Calculated properties

With HSE06, we obtain for SnPtScLi in No. 216 a theoretical bandgap of 1.11 eV.

With PET-OMat-S (machine-learned potential), we obtain for Ru6AlSi in P4/mmm an atomic volume of 13.8 Å³ per atom.

Calculations on CdZn2HgSSe3 in No. 8 ((001) in-plane biaxial strain of +1.5%) with PBEsol yield an atomic volume of 24.6 Å³ per atom.

Calculations on InZn2Ni6Sc3 in No. 71 with r2SCAN yield an atomic volume of 14.0 Å³ per atom.

With PET-MAD-S 1.6 (machine-learned potential), we obtain for Sr3BaAsSbBr2 in No. 6 an incompressibility of 26 GPa.

Calculations on Ag5ScSr in No. 119 with PET-OMat-S (machine-learned potential) yield a G_Hill of 20.85 GPa, an aggregate Young's modulus Y (VRH) of 55.97 GPa, a single-crystal elastic constant C11 of 95.17 GPa, a single-crystal elastic constant C12 of 50.35 GPa, a single-crystal elastic constant C13 of 33.25 GPa and a single-crystal elastic constant C33 of 108.0 GPa.

Calculations on Ir2WTi3 in No. 123 with PBEsol yield a formation enthalpy of -0.62 eV per atom.

Calculations on Rb2MnPbS4 in I-42m with SevenNet-l3i5 (machine-learned potential) (remark: not the ground state; doubtful: this method may have relaxed the cell to another structure than the given one) yield a formation enthalpy of -0.71 eV per atom.